Q: What does PET-OMat-S+D3(BJ) (machine-learned potential) give for epsilon-InSe?
A: The volume is 29 Å³ per atom.

Q: What does WC give for Ga2AlAsSb2 (space group I-4m2) (remark: doubtful: it includes the strain energy of another functional's geometry)?
A: The formation energy is 0.0 eV per atom.